{"compound": "TlS2O6F2", "space_group": "P-3, #147", "method": "r2SCAN+rVV10", "single-layer ionization energy (IE) [eV]": 7.01, "electron affinity of the monolayer [eV]": 6.46, "monolayer total magnetic moment [μB per formula unit]": 1, "layer thickness d (between outermost atomic centres) [Å]": 6.68, "strain ε of the layer when freed from the bulk [%]": 0.2, "bulk layer spacing d [Å]": 7.16}
{"compound": "InSiTe3", "space_group": "C2/m", "method": "r2SCAN+rVV10", "single-layer ionization energy (IE) [eV]": 5.50, "electron affinity of the monolayer [eV]": 4.37, "layer thickness d (between outermost atomic centres) [Å]": 3.78, "strain ε of the layer when freed from the bulk [%]": 0.0, "bulk layer spacing d [Å]": 7.32, "d_min (interlayer, atom to atom) [Å]": 4.21}
{"compound": "Ce2GeAt2", "space_group": "P-3m1", "method": "r2SCAN+rVV10", "single-layer ionization energy (IE) [eV]": 4.44, "electron affinity of the monolayer [eV]": 4.22, "layer thickness d (between outermost atomic centres) [Å]": 7.62, "strain ε of the layer when freed from the bulk [%]": 0.0, "bulk layer spacing d [Å]": 11.10, "d_min (interlayer, atom to atom) [Å]": 4.31}
{"compound": "PbI2", "space_group": "R-3m, #166", "method": "r2SCAN+rVV10", "single-layer ionization energy (IE) [eV]": 6.62, "electron affinity of the monolayer [eV]": 3.67, "layer thickness d (between outermost atomic centres) [Å]": 3.77, "strain ε of the layer when freed from the bulk [%]": 0.0, "bulk layer spacing d [Å]": 7.09, "d_min (interlayer, atom to atom) [Å]": 4.25}
{"compound": "MgIn2Te4", "space_group": "R-3m", "method": "r2SCAN+rVV10", "single-layer ionization energy (IE) [eV]": 4.95, "electron affinity of the monolayer [eV]": 4.00, "layer thickness d (between outermost atomic centres) [Å]": 11.01, "strain ε of the layer when freed from the bulk [%]": 0.0, "bulk layer spacing d [Å]": 14.39, "d_min (interlayer, atom to atom) [Å]": 4.22}
{"compound": "Hg2ZnF8", "space_group": "P-1, #2", "method": "r2SCAN+rVV10", "single-layer ionization energy (IE) [eV]": 8.18, "electron affinity of the monolayer [eV]": 7.53, "layer thickness d (between outermost atomic centres) [Å]": 2.99, "bulk layer spacing d [Å]": 4.71, "d_min (interlayer, atom to atom) [Å]": 2.59}
{"compound": "IrI2Cl", "space_group": "C2/m", "method": "r2SCAN+rVV10", "single-layer ionization energy (IE) [eV]": 5.68, "electron affinity of the monolayer [eV]": 3.91, "layer thickness d (between outermost atomic centres) [Å]": 3.00, "bulk layer spacing d [Å]": 6.38, "d_min (interlayer, atom to atom) [Å]": 3.95}
{"compound": "Ac(NO3)(OH)2", "space_group": "P2_1, #4", "method": "r2SCAN+rVV10", "single-layer ionization energy (IE) [eV]": 8.33, "electron affinity of the monolayer [eV]": 4.00, "layer thickness d (between outermost atomic centres) [Å]": 8.99, "bulk layer spacing d [Å]": 7.62, "d_min (interlayer, atom to atom) [Å]": 1.94}